Compound  Symmetry  Case  experimental value  Functional  Remark  Result
CdSiP2  I-42d  on the lattice of CdSiAs2  unstrained CdSiP2 (chalcopyrite, I-42d): hole mass = 0.7 m_e  DFT-PBE  -  hole mass (harmonic mean over directions) 0.177 m_e
CsPbClBr2  No. 123  uniaxially strained by -3% along [100]  -  DFT-PBE  -  hole mass (harmonic mean over directions) 0.167 m_e; energy relative to the unstrained cell 5.797 meV/atom; uniaxial stress, positive in tension -1.551 GPa
delafossite LuAgO2  -  -  -  DFT-r2SCAN  doubtful  hole mass (harmonic mean over directions) 0.779 m_e
ordered InGa0.5Al1.5PN2  No. 1  under biaxial strain of +2.4% in the (001) plane  -  rev-vdW-DF2  -  hole mass (harmonic mean over directions) 0.339 m_e
ordered Sn0.5Si0.5O2  No. 166  under an applied pressure of 4 GPa  -  DFT-r2SCAN  doubtful  hole mass (harmonic mean over directions) 3.771 m_e
CaSb2TiS6  No. 146  -  -  DFT-PBE  doubtful  hole mass (harmonic mean over directions) 0.599 m_e
MgSnO2  No. 99  -  -  PBE+rVV10L  -  hole mass (harmonic mean over directions) 1.739 m_e
SbAlNP  No. 160  -  -  DFT-r2SCAN  doubtful: the gap is so narrow that the bands may be inverted  hole mass (harmonic mean over directions) 0.282 m_e
rock-salt lead(II) selenide  No. 225  under biaxial strain of +0.8% in the (001) plane  unstrained PbSe (Fm-3m): hole mass = 0.34 m_e (weighted average)  DFT-PBE  -  hole mass (harmonic mean over directions) 0.138 m_e; energy relative to the unstrained cell 1.395 meV/atom; mean in-plane stress, positive in tension 0.959 GPa
NaAgSe  No. 129  -  -  r2SCAN+rVV10  -  hole mass (harmonic mean over directions) 0.255 m_e; shear modulus (Hill average) 20.13 GPa; Young's modulus (Hill average) 52.26 GPa; elastic constant C11 76.85 GPa; elastic constant C12 20.87 GPa
RbCuMnS2  No. 119  under biaxial strain of -4.5% in the (001) plane  -  DFT-PBE  -  hole mass (harmonic mean over directions) 0.624 m_e; largest spin moment on one atom 4.062 μB; energy relative to the unstrained cell 26.36 meV/atom; mean in-plane stress, positive in tension -4.423 GPa
CrNbO4 (chromium orthoniobate)  No. 44  -  -  DFT-PBE  -  hole mass (harmonic mean over directions) 2.014 m_e; largest spin moment on one atom 2.669 μB
GaAl2N3  No. 6  uniaxially strained by +1% along [010]  -  DFT (LDA)  -  hole mass (harmonic mean over directions) 0.612 m_e
SnC  P63mc  -1.5% uniaxial strain along [1-100]  -  DFT-PBEsol  -  hole mass (harmonic mean over directions) 0.218 m_e; energy relative to the unstrained cell 2.764 meV/atom; uniaxial stress, positive in tension -3.520 GPa
HgZrCO  P3m1  -  -  mBJ  -  hole mass (harmonic mean over directions) 1.545 m_e
Ba2BiTaO6  No. 148  under biaxial strain of -1% in the (0001) plane  -  DFT-PBE  -  hole mass (harmonic mean over directions) 0.412 m_e; energy relative to the unstrained cell 2.340 meV/atom; mean in-plane stress, positive in tension -2.153 GPa
GaAl2B3N6  No. 156  +1.5% [11-20]/[1-100] shear strain  -  DFT-PBEsol  -  hole mass (harmonic mean over directions) 0.728 m_e; energy relative to the unstrained cell 0.763 meV/atom; shear stress 1.920 GPa
ordered Rb0.5K0.5H2N  No. 6  -  -  DFT-PBEsol  doubtful  hole mass (harmonic mean over directions) 1.431 m_e
SnSb2O6  R3  +1.5% uniaxial strain along [11-20]  -  r2SCAN+rVV10  doubtful  hole mass (harmonic mean over directions) 2.333 m_e
ordered Sn0.2Ge0.8S0.2Te0.8  No. 160  -  -  rev-vdW-DF2  doubtful  hole mass (harmonic mean over directions) 0.191 m_e
Zr3GeO8  No. 115  -  -  DFT-PBEsol  -  hole mass (harmonic mean over directions) 1.280 m_e
alpha-chromic oxide  -  uniaxially strained by +2.25% along [11-20]  -  DFT-PBEsol  doubtful  hole mass (harmonic mean over directions) 2.535 m_e
ordered W0.5Mo0.5Te2  No. 187  under biaxial strain of +0.5% in the (0001) plane  -  rev-vdW-DF2  doubtful  hole mass (harmonic mean over directions) 1.364 m_e
SrZrO3 (strontium zirconium oxide)  No. 221  under an applied pressure of 20 GPa  -  rev-vdW-DF2  -  hole mass (harmonic mean over directions) 1.140 m_e